DFT results

formula  symmetry  system  functional  result
MoPt<sub>2</sub>(110) surface  Immm, #71  11.3 Å film  HSE06  WF 5.38 eV
TiTaRuAl<sub>5</sub>  P4/mmm, #123  neutral Ta antisite on the Al site (Ta<sub>Al</sub>) (next to 8 Al and 4 Ta), 32-atom cell, from the pure elements  GGA-PBEsol  E<sub>f</sub> 0.11 eV
Sr2AuSb  Fm-3m  neutral Au vacancy, 32-atom cell, from the pure elements  SevenNet-l3i5 (machine-learned potential)  E<sub>f</sub> 0.79 eV
Ti4Nb2CN5  C2/m  -  r²SCAN  N(E) within ~0.4 eV of E<sub>F</sub> 0.400 states/eV per atom